{"formula": "AlH(CH3)2 adsorbed on Al-terminated Al3Ta(110) precovered with 5.7 I per nm²", "case": "1.4 nm² cell", "xc": "optB88-vdW//rev-vdW-DF2", "remark": "the same calculation in rev-vdW-DF2 missed its lab check on clean surfaces; an adsorbed state may be short-lived", "E_ads (negative if bound) [eV]": -1.55}